Computed values

According to r²SCAN, ordered In0.4Ga0.4Al0.2Sb (Imm2, #44) has a calculated Eg (direct) of 0.437 eV. In experiments on In0.5Al0.5P (alloy, F-43m), the smallest direct gap is 2.61 eV (film, 6e+17 carriers per cm³, p-type cladding layer in laser structure, photoreflectance). According to WC, CuPt-type In0.5Al0.5P (at a pressure of 6 GPa) has a calculated band-gap energy of 1.1 eV. At the LDA level, MgSc2GeO6 (P-3m1) (+1.6% biaxial strain in the (0001) plane) shows an atomic volume of 11 Å³/atom. At the PBEsol level, Li2BiSbSe4 (P2/m) shows a wavenumber of the lowest-lying optical phonon at the Brillouin zone centre (negative if imaginary) of 47.67 cm^-1. At the PBEsol level, Au1 Y4 Zn1 (P4/mmm, #123) shows a D(E) averaged from about 0.2 eV below to about 0.2 eV above EF of 1.521 states/eV per atom, a G_VRH of 26.88 GPa, an isotropic Young's modulus in the Voigt–Reuss–Hill (VRH) scheme of 69.48 GPa, a C11 of 85.15 GPa, a C12 of 44.18 GPa and a C13 of 42.92 GPa. According to TASK, B1 La1 N2 (R-3m, #166) ((10-10) plane strained biaxially by -1.5%) has a calculated Eg (direct) of 4.553 eV. At the MACE-MPA-0 (machine-learned potential) level, Hf1 Nb1 V4 (F-43m, #216) (remark: without LO-TO splitting) shows a maximum zone-center phonon frequency (no LO-TO splitting) of 195 cm^-1. According to r²SCAN, CaHg2Cd2S5 (Imm2) has a mh* (harmonic average over directions) of 0.924 m₀. According to r²SCAN, Mg1 P1 Sc1 Y2 (P4/mmm, #123) has an atomic volume of 28 Å³/atom. As measured, unstrained SiC (15R, R3m) has a highest zone-centre phonon of 965 cm⁻¹ (Raman). At the non-SCC DFTB (tight binding) level, 15R-SiC (biaxially strained by +1.6% in the (11-20) plane, cell otherwise fixed) (remark: without LO-TO splitting) shows a maximum zone-center phonon frequency (no LO-TO splitting) of 705 cm^-1. According to r2SCAN+rVV10, As2 Ge1 S1 Te3 (R3m, #160) has a density ρ of 5.783 g/cm3, an average nearest-neighbor distance of 2.761 Å, a unit-cell parameter a of 3.968 Å, a unit-cell parameter c of 40.26 Å and a mean distance d_avg of the 6 nearest atoms from the As site of 2.775 Å. According to r2SCAN+D3(BJ), Zr2SSe3 (P1) has a calculated band-gap energy of 0.7 eV.